First-principles data

With hybrid DFT (HSE06), we obtain for CdHg$_{5}$S$_{2}$Se$_{4}$ (P1) ((001) biaxial strain, ε = +0.5%) a calculated minimum direct band gap of 0.241 eV.
Calculations on NbAg$_{4}$ (I4/m) with DFT-PBEsol yield a volume per atom of 16.7 Å3/atom.
With hybrid DFT (HSE06), we obtain for ScTiN (P$\bar{6}$m2) (remark: without LO-TO splitting) a maximum zone-center phonon frequency (no LO-TO splitting) of 621 1/cm.
Calculations on Pb$_{2}$CdI$_{6}$ (P$\bar{3}$1m) with rVV10 yield a volume per atom of 41.0 Å3/atom.
With DFT (r2SCAN), we obtain for Mg$_{2}$TiGeSe$_{6}$ (R3) (remark: doubtful: the gap is so narrow that the bands may be crossed or inverted) a calculated minimum direct band gap of 0.181 eV.
Calculations on ordered CuAlS$_{0.5}$Se$_{1.5}$ (C2) with DFT (r2SCAN) yield a harmonic mean of the directional hole effective masses of 0.546 m0.
Calculations on Ni$_{2}$CuAl$_{2}$ (P3m1) with hybrid DFT (HSE06) yield a volume per atom of 13.2 Å3/atom.
With DFT (r2SCAN), we obtain for Sn$_{2}$OFBr (Cmme) (+5.4% [010]/[001] shear strain) (remark: without LO-TO splitting) a maximum zone-center phonon frequency (no LO-TO splitting) of 427 1/cm.